Al$_3$Ni$_2$Mn (#123) was studied in DFT (r2SCAN) (remark: doubtful), where its elastic modulus C$_{44}$ equals 131.8 GPa, its Poisson's ratio from the Hill-averaged bulk and shear moduli equals 0.265, its longitudinal sound speed in the polycrystalline material equals 6.336 km/s, its polycrystalline transverse sound velocity equals 3.583 km/s and its Debye temperature derived from elastic moduli equals 512.5 K.
TiMnMo (Imma) was studied in PBEsol+SOC, where its magnetic moment per atom equals 0.3 Bohr magnetons per atom.
ordered CuAlS$_{1.5}$Te$_{0.5}$ (#5) was studied in DFT (PBEsol) (remark: without LO-TO splitting), where its highest Γ-point phonon frequency equals 421 cm^-1.
Within hybrid DFT (HSE06), CuMgF$_4$ (#14) (remark: doubtful: two programs disagree under PBEsol) is found to have a calculated band gap E$_g$ of 4.7 eV.
Zn$_3$HgCd$_3$S$_7$ (#160) was studied in PET-MAD-S 1.6 (machine-learned potential), where its mean atomic volume equals 23 Å^3/atom.
HfPd3 (Pm-3m) was studied in optPBE-vdW, where its DOS within ~0.4 eV of E$_F$ equals 0.636 states/eV per atom.
ThMgBr$_6$ (#162) was studied in r2SCAN+rVV10, where its CBM effective mass equals 4.91 mₑ.
TaPtAl (F-43m) was studied in DFT (PBEsol), where its elastic modulus C$_{44}$ equals 101.2 GPa, its Poisson's ratio from the Hill-averaged bulk and shear moduli equals 0.307, its longitudinal sound speed in the polycrystalline material equals 4.948 km/s, its polycrystalline transverse sound velocity equals 2.612 km/s and its Debye temperature derived from elastic moduli equals 331.4 K.
Within PET-OMat-S (machine-learned potential), rock-salt InN (Fm-3m) is found to have a maximum zone-centre phonon frequency ω$_{max}$ of the modelled cell of 453.2 cm^-1.
IrW$_2$Ta$_2$ (#139) was studied in DFT (PBEsol), where its lowest optical-branch frequency at the BZ center (negative for an imaginary mode) equals 98.44 cm^-1.
Within MACE-MPA-0+D3(BJ) (machine-learned potential), PtKRbH$_2$ (#160) (remark: without LO-TO splitting) is found to have a highest Γ-point phonon frequency of 2079 cm^-1.
ordered In$_{0.75}$Ga$_{0.25}$N (#215) was studied in hybrid DFT (HSE06) (remark: doubtful: it includes the strain energy of another functional's geometry), where its mixing energy relative to GaN and InN in the F$\bar{4}$3m structure equals 33.98 meV per atom.
Within OFR2, ordered Mg$_{0.25}$Cd$_{0.75}$Te$_{0.5}$S$_{0.5}$ (#42) is found to have a CBM effective mass of 0.14 mₑ.
Co$_5$AlTa$_2$ (#21) was studied in OFR2, where its DOS within ~0.2 eV of E$_F$ equals 0.836 states/eV per atom, its spin polarization near E$_F$ equals -37.07 % and its largest atomic spin magnetic moment equals 1.089 Bohr magnetons.
Within DFT (r2SCAN), Sn$_7$C (#38) is found to have a lowest optical-branch frequency at the BZ center (negative for an imaginary mode) of 26.53 cm^-1.
Within PET-OMat-S (machine-learned potential), TiGa$_3$InSb$_5$ (#160) is found to have an enthalpy of formation of 0.0 eV/atom.
Zn$_4$Mg$_2$Se$_3$Te$_3$ (#156) was studied in DFT (r2SCAN) (remark: without LO-TO splitting), where its highest Γ-point phonon frequency equals 317 cm^-1.
Within PET-OMAD-S (machine-learned potential), Zn$_2$HgTe$_3$ (#156) (applied [1$\bar{1}$00]–[11$\bar{2}$0] shear of +3.6%) is found to have an energy difference ΔE with respect to the unstrained lattice of 2.379 meV per atom and a τ$_{shear}$ of 0.704 GPa.
ordered ZnS$_{0.25}$Te$_{0.75}$ (#156) was studied in DFT (PBEsol), where its hole effective mass (harmonic mean over directions) equals 0.220 mₑ, its VRH shear modulus G equals 24.46 GPa, its modulus of elasticity (Hill average) equals 63.78 GPa, its elastic modulus C$_{11}$ equals 87.62 GPa and its elastic modulus C$_{12}$ equals 39.78 GPa.
Pb3SnS4 (R-3m) (on the lattice of Pb3SnSe4) was studied in DFT (PBEsol) (remark: without LO-TO splitting), where its highest Γ-point phonon frequency equals 207 cm^-1.
In4SeS3 (Cm) was studied in DFT-LDA, where its CBM effective mass equals 0.10 mₑ.
Within DFT (PBEsol), ordered Ga$_{0.5}$Al$_{0.5}$N (#160) is found to have a polycrystalline transverse sound velocity of 4.867 km/s and a Debye temperature derived from elastic moduli of 725.7 K.
hcp aluminum (#194) (-1.6% strain applied along the [0001] axis) was studied in vdW-DF2, where its DOS within ~0.2 eV of E$_F$ equals 0.424 states/eV per atom, its average electron speed at the Fermi level equals 15.29 10⁵ m/s and its σ (uniaxial, tension positive) equals -1.008 GPa.
Al$_2$SeSCl$_2$ (#6) was studied in r2SCAN+D3(BJ), where its mean atomic volume equals 25 Å^3/atom.